Computed values

crystal, space group, case, method, remark, result
Ir, Fm-3m, "Sc migration by the vacancy mechanism, on Ir's site, paired with a vacancy of Ir", r²SCAN, this method missed its lab check on differences between solutes, intrinsic diffusion activation energy (equilibrium vacancies) 4.18 eV; E_a for diffusion at constant c_v 2.52 eV
iridium monosilicide (IrSi), No. 62, "vacancy-assisted Pt migration, substitutional on the Ir site, paired with an Ir vacancy, b < a < c setting, chemical potentials limited by the elemental phases or spontaneous vacancy formation, competing compounds neglected", optB86b-vdW on r2SCAN geometries, the same calculation in r2SCAN missed its lab check; an upper bound; diffusion in real samples may be far faster, "E_a for diffusion, equilibrium c_v, Ir-rich 4.42 eV; E_a for diffusion, equilibrium c_v, Si-rich 3.12 eV"
tantalum hemicarbide (Ta2C), No. 164, "vacancy-assisted Cd migration, Ta-substitutional, in a pair with V_Ta, rich limits at Δμ_i = 0 or zero vacancy formation energy, whichever is reached first, without other compounds", optB86b-vdW on r2SCAN geometries, the same calculation in r2SCAN missed its lab check; diffusion in real samples may be far faster, "E_a for diffusion, equilibrium c_v, Ta-rich 8.19 eV; E_a for diffusion, equilibrium c_v, C-rich 7.20 eV"
TaN, P-6m2, "Sc migration by the vacancy mechanism, on Ta's site, paired with a vacancy of Ta, rich limits set by the pure elements or spontaneous vacancies, ignoring other compounds", optB86b-vdW on r2SCAN geometries, the same calculation in r2SCAN missed its lab check; diffusion in real samples may be far faster, "E_a for diffusion, equilibrium c_v, Ta-rich 6.93 eV; E_a for diffusion, equilibrium c_v, N-rich 4.27 eV"
AuAl2, Fm-3m, "Fe migration by the vacancy mechanism, on Al's site, paired with a vacancy of Al, rich limits set by the pure elements or spontaneous vacancies, ignoring other compounds", RPBE on r2SCAN geometries, the same calculation in r2SCAN missed its lab check; a lower path may be missing; diffusion in real samples may be far faster, "E_a for diffusion, equilibrium c_v, Au-rich 1.60 eV; E_a for diffusion, equilibrium c_v, Al-rich 2.22 eV"
TiSi2, Cmcm, "Be migration by the vacancy mechanism, on Si's site, paired with a vacancy of Si, axes a < c < b, rich limits set by the pure elements or spontaneous vacancies, ignoring other compounds", RPBE on r2SCAN geometries, the same calculation in r2SCAN missed its lab check; diffusion in real samples may be far faster, "E_a for diffusion, equilibrium c_v, Ti-rich 1.25 eV; E_a for diffusion, equilibrium c_v, Si-rich 1.94 eV"
tungsten (W), No. 229, "vacancy-assisted Y migration, substitutional on the W site, paired with V_W", r²SCAN, this method missed its lab check on differences between solutes, intrinsic diffusion activation energy (equilibrium vacancies) 5.07 eV; E_a for diffusion at constant c_v 1.46 eV
zirconium disilicide (ZrSi2), No. 63, "vacancy-assisted Bi migration, Si-site substitution with a V_Si partner, c < a < b setting, rich conditions bounded by elemental references or zero vacancy formation energy, other phases neglected", r²SCAN, this method missed its lab check; diffusion in real samples may be far faster, "E_a for diffusion, equilibrium c_v, Zr-rich 0.68 eV; E_a for diffusion, equilibrium c_v, Si-rich 1.47 eV"
zirconium nitride (ZrN), No. 225, "vacancy-assisted Be migration, Zr-substitutional, in a pair with V_Zr, rich limits at Δμ_i = 0 or zero vacancy formation energy, whichever is reached first, without other compounds", RPBE on r2SCAN geometries, the same calculation in r2SCAN missed its lab check; diffusion in real samples may be far faster, "E_a for diffusion, equilibrium c_v, Zr-rich 4.58 eV; E_a for diffusion, equilibrium c_v, N-rich 2.61 eV"
Mo3Al, No. 223, "vacancy-assisted Cr migration, Mo-substitutional, in a pair with V_Mo, rich limits at Δμ_i = 0 or zero vacancy formation energy, whichever is reached first, without other compounds", RPBE on r2SCAN geometries, the same calculation in r2SCAN missed its lab check; an upper bound; diffusion in real samples may be far faster, "E_a for diffusion, equilibrium c_v, Mo-rich 5.96 eV; E_a for diffusion, equilibrium c_v, Al-rich 5.65 eV"
Ta2AlC, No. 194, "vacancy-assisted Ni migration, substitutional on the Al site, paired with V_Al", PBEsol on r2SCAN geometries, the same calculation in r2SCAN missed its lab check; a lower path may be missing; diffusion in real samples may be far faster, equilibrium-vacancy diffusion activation energy with μ_Al set to bulk Al 3.82 eV
niobium nitride (NbN), No. 187, "vacancy-assisted Hf migration, Nb-substitutional, in a pair with V_Nb, rich limits at Δμ_i = 0 or zero vacancy formation energy, whichever is reached first, without other compounds", RPBE on r2SCAN geometries, the same calculation in r2SCAN missed its lab check; diffusion in real samples may be far faster, "E_a for diffusion, equilibrium c_v, Nb-rich 5.69 eV; E_a for diffusion, equilibrium c_v, N-rich 3.78 eV"
dinickel silicide (Ni2Si), No. 62, "vacancy-assisted Bi migration, Bi_Ni + V_Ni start, lowest-energy pair with Bi on the Si site, axes b < a < c, rich limits from the elemental phases or spontaneous vacancy formation, competing phases ignored", optB86b-vdW on r2SCAN geometries, the same calculation in r2SCAN missed its lab check; an upper bound; diffusion in real samples may be far faster, "E_a for diffusion, equilibrium c_v, Ni-rich 1.87 eV; E_a for diffusion, equilibrium c_v, Si-rich 1.06 eV"
tungsten carbide (WC), No. 187, "vacancy-assisted Sn migration, C-substitutional, in a pair with V_C, rich limits at Δμ_i = 0 or zero vacancy formation energy, whichever is reached first, without other compounds", RPBE on r2SCAN geometries, the same calculation in r2SCAN missed its lab check; an upper bound; diffusion in real samples may be far faster, "E_a for diffusion, equilibrium c_v, W-rich 5.25 eV; E_a for diffusion, equilibrium c_v, C-rich 5.66 eV"
zirconium diboride (ZrB2), No. 191, "vacancy-assisted Na migration, Zr-substitutional, in a pair with V_Zr, rich limits at Δμ_i = 0 or zero vacancy formation energy, whichever is reached first, without other compounds", optB86b-vdW on r2SCAN geometries, "the same calculation in r2SCAN missed its lab check; may not be converged with the cell's size; a lower, disordered structure isn't counted; diffusion in real samples may be far faster", "E_a for diffusion, equilibrium c_v, Zr-rich 10.74 eV; E_a for diffusion, equilibrium c_v, B-rich 7.58 eV"
TiAlN2, No. 141, "vacancy-assisted Rh migration, alloy with ordered site occupancy, diffusing atom at a N lattice site, forming a pair with a missing N atom", r²SCAN, this method missed its lab check; diffusion in real samples may be far faster, "E_a for diffusion, equilibrium c_v, vs. N2 6.89 eV"
Ni2Al3, No. 164, "vacancy-assisted Sb migration, solute Sb substituted for Ni plus an Ni vacancy as the starting pair, whose minimum-energy configuration has Sb on the Al site, rich conditions bounded by the pure elements or by vacancies forming spontaneously, ignoring competing phases", PBEsol on r2SCAN geometries, the same calculation in r2SCAN missed its lab check; may not be converged with the cell's size; an upper bound; diffusion in real samples may be far faster, "E_a for diffusion, equilibrium c_v, Ni-rich 3.28 eV; E_a for diffusion, equilibrium c_v, Al-rich 1.72 eV"
hafnium carbide (HfC), No. 225, "vacancy-assisted Ni migration, C-substitutional, in a pair with V_C, rich limits at Δμ_i = 0 or zero vacancy formation energy, whichever is reached first, without other compounds", optB86b-vdW on r2SCAN geometries, the same calculation in r2SCAN missed its lab check; diffusion in real samples may be far faster, "E_a for diffusion, equilibrium c_v, Hf-rich 2.97 eV; E_a for diffusion, equilibrium c_v, C-rich 4.39 eV"
niobium trialuminide (NbAl3), No. 139, "vacancy-assisted Co migration, Al-substitutional, in a pair with V_Al, rich limits at Δμ_i = 0 or zero vacancy formation energy, whichever is reached first, without other compounds", optB86b-vdW on r2SCAN geometries, the same calculation in r2SCAN missed its lab check; diffusion in real samples may be far faster, "E_a for diffusion, equilibrium c_v, Nb-rich 2.97 eV; E_a for diffusion, equilibrium c_v, Al-rich 3.53 eV"
tungsten disilicide (WSi2), No. 139, "vacancy-assisted Fe migration, W-substitutional, in a pair with V_W, rich limits at Δμ_i = 0 or zero vacancy formation energy, whichever is reached first, without other compounds", r²SCAN, this method missed its lab check; may not be converged with the cell's size; an upper bound; diffusion in real samples may be far faster, "E_a for diffusion, equilibrium c_v, W-rich 10.24 eV; E_a for diffusion, equilibrium c_v, Si-rich 9.30 eV"
molybdenum disilicide (MoSi2), No. 139, "vacancy-assisted Pd migration, Si-substitutional, in a pair with V_Si, rich limits at Δμ_i = 0 or zero vacancy formation energy, whichever is reached first, without other compounds", RPBE on r2SCAN geometries, the same calculation in r2SCAN missed its lab check; may not be converged with the cell's size; an upper bound; diffusion in real samples may be far faster, "E_a for diffusion, equilibrium c_v, Mo-rich 2.24 eV; E_a for diffusion, equilibrium c_v, Si-rich 2.93 eV"
OsAl, No. 221, "vacancy-assisted Cd migration, Os-substitutional, in a pair with V_Os, rich limits at Δμ_i = 0 or zero vacancy formation energy, whichever is reached first, without other compounds", r²SCAN, this method missed its lab check; an upper bound; diffusion in real samples may be far faster, "E_a for diffusion, equilibrium c_v, Os-rich 4.25 eV; E_a for diffusion, equilibrium c_v, Al-rich 3.36 eV"
RuAl, Pm-3m, "V migration by the vacancy mechanism, on Al's site, paired with a vacancy of Al, rich limits set by the pure elements or spontaneous vacancies, ignoring other compounds", optB86b-vdW on r2SCAN geometries, "the same calculation in r2SCAN missed its lab check; a lower, disordered structure isn't counted; a lower path may be missing; the vacancy wasn't relaxed in its final electronic state; diffusion in real samples may be far faster", "E_a for diffusion, equilibrium c_v, Ru-rich 5.90 eV; E_a for diffusion, equilibrium c_v, Al-rich 7.15 eV"
molybdenum monocarbide (MoC), No. 187, "vacancy-assisted Be migration, C-substitutional, in a pair with V_C, rich limits at Δμ_i = 0 or zero vacancy formation energy, whichever is reached first, without other compounds", RPBE on r2SCAN geometries, the same calculation in r2SCAN missed its lab check; diffusion in real samples may be far faster, "E_a for diffusion, equilibrium c_v, Mo-rich 3.33 eV; E_a for diffusion, equilibrium c_v, C-rich 3.70 eV"